Calculated properties

With SevenNet-l3i5+D3(BJ) (machine-learned potential), we obtain for SO3 [P2_1/c] (+0.75% biaxial strain in the (001) plane) (remark: without LO-TO splitting) an ω_max(Γ) of 1430 cm^-1.

Calculations on ZnHgCd2Se3S [Pmm2] (+2.4% biaxial strain in the (001) plane, other dimensions held) with r2SCAN meta-GGA (remark: without LO-TO splitting) yield an ω_max(Γ) of 251 cm^-1.

With r2SCAN meta-GGA, we obtain for AlPd2Mg2 [Immm] (remark: without LO-TO splitting) an ω_max(Γ) of 371 cm^-1.

With PET-OMAD-S (machine-learned potential), we obtain for SnLa3O [Pm-3m] (remark: without LO-TO splitting) an ω_max(Γ) of 301 cm^-1.

With r2SCAN meta-GGA, we obtain for Rb2Mg2PBi [P4mm] (remark: without LO-TO splitting) an ω_max(Γ) of 291 cm^-1.

Calculations on AlScGe [P-62m] with DFT (PBEsol) (remark: without LO-TO splitting) yield an ω_max(Γ) of 302 cm^-1.

With DFT-LDA, we obtain for BiAgOSe [P4/nmm] (-3% biaxial strain in the (110) plane) (remark: without LO-TO splitting) an ω_max(Γ) of 454 cm^-1.

Calculations on Zr2RuIn [P4/mmm] with DFT (PBEsol) (remark: without LO-TO splitting) yield an ω_max(Γ) of 210 cm^-1.

With MACE-MPA-0 (machine-learned potential), we obtain for ZnPb5Se6 [C2/m] (remark: without LO-TO splitting) an ω_max(Γ) of 150 cm^-1.

With DFT (PBEsol), we obtain for GaTi4C2P [P-6m2] (remark: without LO-TO splitting) an ω_max(Γ) of 628 cm^-1.

Calculations on β-MgAgSb [P4/nmm] (+0.75% biaxial strain in the (100) plane) with r2SCAN meta-GGA (remark: without LO-TO splitting) yield an ω_max(Γ) of 201 cm^-1.

Calculations on SnCa3F2 [Cmcm] with HSE06 hybrid DFT (remark: without LO-TO splitting) yield an ω_max(Γ) of 399 cm^-1.

Calculations on BiFeLa3 [R3m] (+2% biaxial strain in the (0001) plane) with HSE06 hybrid DFT (remark: without LO-TO splitting) yield an ω_max(Γ) of 138 cm^-1.

With DFT (PBEsol), we obtain for Ga2In3AsSb4 [R3m] (-2.25% uniaxial strain along [0001]) (remark: without LO-TO splitting) an ω_max(Γ) of 241 cm^-1.

Calculations on Hg4STe3 [P3m1] with r2SCAN meta-GGA (remark: without LO-TO splitting) yield an ω_max(Γ) of 237 cm^-1.

With r2SCAN meta-GGA, we obtain for ZnPd6Mo [P4/mmm] (remark: without LO-TO splitting) an ω_max(Γ) of 223 cm^-1.